AlCu2BSe4 (space group I-4), +3% [001] uniaxial strain, lateral dimensions fixed by evGW0@PBEsol -> calculated VBM–CBM gap 2.26 eV
Sc2Cu3Ga (space group R-3m) by hybrid DFT (HSE06) -> calculated VBM–CBM gap 0.00 eV
TaRh2Ru (space group P4/mmm) by DFT-PBEsol -> direction-averaged ρλ 7.147 10⁻¹⁶ Ω m², ab-plane ρ × λ 7.639 10⁻¹⁶ Ω m², ρλ along the c-axis 6.333 10⁻¹⁶ Ω m², Hill-averaged Poisson ratio 0.267, polycrystalline P-wave velocity 6.031 km s⁻¹, transverse sound velocity vt of the polycrystalline aggregate 3.402 km s⁻¹
Zn3BeTe4 (space group P-43m), (111) biaxial strain, ε = -0.75% by DFT (r2SCAN) -> E_strain 1.090 meV/atom, average in-plane stress (tensile positive) -0.874 GPa
Mg6AlGa (space group P4/mmm), on the lattice of Mg6AlSn by hybrid DFT (HSE06) -> electronic density of states near the Fermi level (within about 0.2 eV) 0.362 states/eV per atom
Pd (space group Fm-3m), +1.2% uniaxial strain along [110] by DFT-PBEsol -> electronic density of states near the Fermi level (within about 0.2 eV) 2.199 states/eV per atom, mean Fermi velocity ⟨vF⟩ 2.972 10⁵ m/s, isotropically averaged Drude plasma energy 7.471 eV, direction-averaged ρλ 4.037 10⁻¹⁶ Ω m², E_strain 0.938 meV/atom, uniaxial tensile stress (negative in compression) 1.586 GPa; vs observed: unstrained Pd (Fm-3m): plasma energy = 5.5 eV
Se5S3 (space group P1), at 6 GPa by M05-2X -> calculated minimum direct band gap 4.359 eV
ZnCd2Te3 (space group P3m1) by hybrid DFT (HSE06) -> a-axis lattice constant 4.537 Å, c 11.17 Å, density 5.611 g/cm3, mean NN distance 2.751 Å, minimum distance from Zn to its nearest neighbors 2.662 Å, longest Zn–neighbour distance in the first coordination sphere 2.737 Å
Zr2N (space group R-3m) by DFT-PBEsol -> c13 88.97 GPa, c33 272.4 GPa, c44 14.23 GPa, Hill-averaged Poisson ratio 0.398, polycrystalline P-wave velocity 5.436 km s⁻¹, transverse sound velocity vt of the polycrystalline aggregate 2.235 km s⁻¹
ordered In0.75Al0.25Sb0.25As0.75 (space group Cm) by hybrid DFT (HSE06) -> me* 0.04 m_0
ordered Ba0.5Ca0.5PdAl2 (space group Amm2) by BEEF-vdW -> ΔHf -0.55 eV atom⁻¹
NbIO4F2 (space group P1) by HSE06+D3(BJ) -> Debye temperature (elastic) 308.7 K